compound; system; functional; remark; Al 2p3/2 binding energy shift relative to the substrate peak [eV]
amorphous Al2O3 with 7.2 OH per nm²; "surface Al atom (bonded to 5 O, and to O of the adsorbate; 2.0 Å below the adsorbate-free surface's top heavy atom) beside intact adsorbed HCHO, coverage 0.90 per nm²"; PBEsol ΔSCF on r2SCAN+rVV10 geometries; "one small patch, and a learned potential made the glass; the surface is metastable, as it has a lower form; at best metastable, as a reacted form is lower"; 0.70